Compound  Space group  System  Functional  Remark  Result
amorphous Si₂N₂O with one added Ta atom  -  averaged over cells with only the lowest-energy site of each counted  r²SCAN  not checked against measurements; a learned potential made the glass; the guest binds to a flaw of the glass in some cells  (+3/+2) CTL above the VBM 0.13 eV; (+2/+1) CTL above the VBM 0.68 eV; (+1/0) CTL above the VBM 1.93 eV
ordered Hf₀.₅Zr₀.₅O₂  Cmmm, No. 65  Pt interstitial (Ptᵢ)  r2SCAN with HSE06 band edges  a lower state may be missing; spin-orbit coupling matters here, and is left out; less sure for a partly filled d or f shell; the host's gap may be too narrow  (+2/0) CTL above the VBM 2.77 eV; (+2/0) CTL below the CBM 2.53 eV; (0/-2) CTL above the VBM 4.04 eV; (0/-2) CTL below the CBM 1.26 eV
rutile germanium dioxide  -  Cu at the Ge position (Cu_Ge), overall spin moment 3 μB when the defect charge is 0, 2 μB when it is -1  HISS  this method missed its lab check  (0/-1) CTL above the VBM 0.97 eV; (0/-1) CTL below the CBM 4.07 eV
InAlP2  P-4m2  H on P's site  HSE  a charge may not be stable  (-1/-2) CTL above the VBM 1.99 eV; (-1/-2) CTL below the CBM 0.27 eV
α-quartz silica  P3₂21, No. 154  Ge–N defect pair (Ge_Si–N_O), ground-state configuration in each charge state  DD-r2SCAN  not checked against measurements  (0/-1) CTL above the VBM 5.52 eV; ∂(ε(0/-1) − E_VBM)/∂P 13 meV/GPa; d[E_C − ε(0/-1)]/dP 116 meV/GPa
rhombohedral lanthanum aluminate  -  C at the La position (C_La)  DD-RSH-CAM  r2SCAN misplaces the host's 4f levels; a charge may not be stable; the host's gap may be too wide; this method missed its lab check  (-2/-3) CTL above the VBM 6.19 eV; (-2/-3) CTL below the CBM 0.23 eV
silicon-I  -  In–S defect pair (In_Si–S_Si), ground-state configuration in each charge state  DD-r2SCAN  -  (+1/0) CTL above the VBM 0.85 eV; ∂(ε(+1/0) − E_VBM)/∂P -3 meV/GPa; d[E_C − ε(+1/0)]/dP -14 meV/GPa
ordered GeSe₀.₂₅S₀.₇₅  P1̄, No. 2  La at the Ge position (La_Ge), chemically ordered alloy, 2i site, 3 S neighbors, mean bond length 2.44 Å  HSE06 + a hydrogenic model with r2SCAN's band mass  less sure for a partly filled d or f shell; this method missed its lab check  (+1/0) CTL above the VBM 1.61 eV; (+1/0) CTL below the CBM 0.03 eV